Calculated properties

compound & symmetry & system & functional & remark & result & lab value \\
\hline
In$_{4}$IrBa & Pmma & (100) surface, terminated by half a plane of In, with In and BaIrIn beneath & r²SCAN & - & surface energy 0.9 J/m² & - \\
scheelite-type CaMoO4 & I41/a & C on O's site & r2SCAN with HSE06 band edges & further charges may be stable & no. of unpaired e⁻ (charge +4) 0.00; no. of unpaired e⁻ (charge +2) 0.00; no. of unpaired e⁻ (charge +1) 1; no. of unpaired e⁻ (charge 0) 0.00; no. of unpaired e⁻ (charge -1) 1; no. of unpaired e⁻ (charge -2) 0.00 & - \\
fcc Au & Fm$\bar{3}$m & diffusion of Au-site Co via Au vacancies & r²SCAN & - & energy barrier for three-dimensional migration 0.60 eV; highest solute-jump saddle-point energy E$_{sp}$ 0.60 eV; activation energy for diffusion 1.04 eV; vacancy formation energy (E$_{vf}$) 0.46 eV; E$_{bind}$ of the vacancy-impurity complex (attractive if > 0) 0.01 eV & Au (Fm-3m): activation energy of diffusion 42 kcal/mol (for Co) \\
Nb$_{2}$Sr$_{2}$O$_{7}$ & Cmc2$_{1}$ & - & r²SCAN & - & energy above hull (E$_{hull}$) 0.0 meV atom⁻¹; E$_{coh}$ 6.50 eV atom⁻¹; volumetric mass density 5.15 g/cc & density 5.1 g/cm³ (X-ray density) \\